Calculated properties

Formula, System, Theory, Remark, Result
the gas-phase ion-pair formation e⁻ + AlMe2(CH2tBu) → AlMe2⁻ + CH2tBu⁺ (rearranged) + e⁻, -, B2GP-PLYP-D3(BJ)//ωB97X-D3(BJ), not checked against measurements, thermochemical onset at 0 K 8.97 eV
the reaction IrCp(CO)2* → IrCp(CO)* + CO* on Ir(211), -, harmonic transition-state theory on optB88-vdW//rev-vdW-DF2, the same calculation in rev-vdW-DF2 missed its lab check on barriers; a pose with a barely broken bond is lower; it probably has a faster way to split, log10(kf/s⁻¹) at 200 °C 12.6; log10(kf/s⁻¹) at 300 °C 12.7; log10(kf/s⁻¹) at 400 °C 12.8
"slab model of the orthorhombic Pca21 ZrO2 (110) surface (free-standing, 7 cation layers)", "bare slab, polar direction along c", r2SCAN+rVV10, not checked against measurements, average bond distance in metal layer 1 counting from the face with the higher vacuum energy 2.043 Å; average bond distance in metal layer 2 counting from the face with the higher vacuum energy 2.148 Å; average bond distance in metal layer 3 counting from the face with the higher vacuum energy 2.147 Å; average bond distance in metal layer 4 counting from the face with the higher vacuum energy 2.148 Å; average bond distance in metal layer 5 counting from the face with the higher vacuum energy 2.144 Å; average bond distance in metal layer 6 counting from the face with the higher vacuum energy 2.143 Å
CHCHCH(ads) → C2H2(ads) + CH(ads) on Si-terminated t-MoSi2(112), -, harmonic transition-state theory on RPBE//rev-vdW-DF2, the surface itself rearranges, log10(kf/s⁻¹) at 200 °C 0.1; log10(kf/s⁻¹) at 300 °C 2.3; log10(kf/s⁻¹) at 400 °C 3.9; log10 of the backward rate constant in site⁻¹ s⁻¹ at 300 °C and unit coverages 2.4